Calculated properties

We ran PBEsol + Landauer transport on a symmetric Σ5 [001] tilt grain boundary on the (210) plane of CsCl-type NiAl containing Si in place of Al (areal solute density 1.36 atoms/nm²) (remark: the same calculation in r2SCAN missed its lab check on pure metals' clean boundaries; may not be converged) and found that its ΔγGB (specific resistance change from the clean GB) is 0.030 fΩ m², its area-specific resistance is 0.813 fΩ m², its electron reflection coefficient R (mean) is 45.4 % and its areal Landauer conductance is 0.5584 ×10¹⁵ S/m². We ran r2SCAN + Landauer transport on Cu on the Si site at the (111) twin boundary in MnP-type NiSi (areal solute density 0.88 atoms/nm²) (remark: this method missed its lab check on pure metals' clean boundaries; the solute hardly binds there; the solute's site lies off the boundary plane; may not be converged) and found that its ΔγGB (specific resistance change from the clean GB) is 0.060 fΩ m², its area-specific resistance is 1.61 fΩ m², its electron reflection coefficient R (mean) is 49.7 % and its areal Landauer conductance is 0.3079 ×10¹⁵ S/m². When Ta at the Σ9 (114)[1-10] symmetric tilt grain boundary in bcc W (substitutional solute on the W site, 1.17 atoms nm⁻²) is calculated with r2SCAN + Landauer transport (remark: this method missed its lab check on pure metals' clean boundaries; may not be converged), the ΔγGB (specific resistance change from the clean GB) is 0 fΩ m², the area-specific resistance is 1.32 fΩ m², the electron reflection coefficient R (mean) is 53.4 % and the areal Landauer conductance is 0.4048 ×10¹⁵ S/m². When O at the Σ5 (001) twist grain boundary in fcc Ir (substituting for Ir, 1.35 solute atoms per nm²) is calculated with LAK + Landauer transport (remark: the same calculation in r2SCAN missed its lab check on pure metals' clean boundaries; may not be converged), the ΔγGB (specific resistance change from the clean GB) is 0.084 fΩ m², the area-specific resistance is 0.707 fΩ m², the electron reflection coefficient R (mean) is 58.5 % and the areal Landauer conductance is 0.8269 ×10¹⁵ S/m². When the Mo-decorated Σ9 (221)[1-10] symmetric tilt grain boundary in fcc Rh (substitutional solute on the Rh site, 4.62 atoms nm⁻²) is calculated with r2SCAN + Landauer transport (remark: this method missed its lab check on pure metals' clean boundaries; may not be converged), the ΔγGB (specific resistance change from the clean GB) is 0.204 fΩ m², the area-specific resistance is 0.608 fΩ m², the electron reflection coefficient R (mean) is 57.8 % and the areal Landauer conductance is 0.9508 ×10¹⁵ S/m². When Cl at the (20-21)[1-210] symmetric tilt grain boundary in hcp Ru (substituting for Ru, 4.18 solute atoms per nm²) is calculated with r2SCAN + Landauer transport (remark: this method missed its lab check on pure metals' clean boundaries; the solute changed the boundary's structure; may not be converged), the ΔγGB (specific resistance change from the clean GB) is 0.236 fΩ m², the area-specific resistance is 0.702 fΩ m², the electron reflection coefficient R (mean) is 51.3 % and the areal Landauer conductance is 0.7305 ×10¹⁵ S/m². We ran PBEsol + Landauer transport on the Σ27 (115)[1-10] symmetric tilt GB in fcc Cu containing Zn (substitutional solute on the Cu site, 1.0 atoms nm⁻²) (remark: the same calculation in r2SCAN missed its lab check on pure metals' clean boundaries; may depend on the cell's size; may not be converged; the boundary changed form in its last relaxation) and found that its ΔγGB (specific resistance change from the clean GB) is -0.001 fΩ m², its area-specific resistance is 0.120 fΩ m², its electron reflection coefficient R (mean) is 12.0 % and its areal Landauer conductance is 0.9970 ×10¹⁵ S/m². When Ag_Cu substitutional defect at the θ-CuAl2 (211) twin interface (areal solute density 1.36 atoms/nm²) is calculated with PBEsol + Landauer transport (remark: the same calculation in r2SCAN missed its lab check on pure metals' clean boundaries; may include another fault beside the boundary; may not be converged), the ΔγGB (specific resistance change from the clean GB) is 0.004 fΩ m², the area-specific resistance is 0.870 fΩ m², the electron reflection coefficient R (mean) is 46.2 % and the areal Landauer conductance is 0.5307 ×10¹⁵ S/m². When the bcc Mo Σ3(110) twist GB with Mg solute (substitutional solute on the Mo site, 4.75 atoms nm⁻²) is calculated with LAK + Landauer transport (remark: the same calculation in r2SCAN missed its lab check on pure metals' clean boundaries; the solute hardly binds there; the solute's site lies off the boundary plane; may not be converged), the ΔγGB (specific resistance change from the clean GB) is 0.486 fΩ m², the area-specific resistance is 1.28 fΩ m², the electron reflection coefficient R (mean) is 58.7 % and the areal Landauer conductance is 0.4595 ×10¹⁵ S/m². We ran LAK + Landauer transport on W substituting for Al at the Σ5 (310)[001] symmetric tilt grain boundary in L12 Al3Sc (1.89 solute atoms per nm²) (remark: the same calculation in r2SCAN missed its lab check on pure metals' clean boundaries; may not be converged) and found that its ΔγGB (specific resistance change from the clean GB) is -0.020 fΩ m², its area-specific resistance is 1.78 fΩ m², its electron reflection coefficient R (mean) is 50.7 % and its areal Landauer conductance is 0.2843 ×10¹⁵ S/m².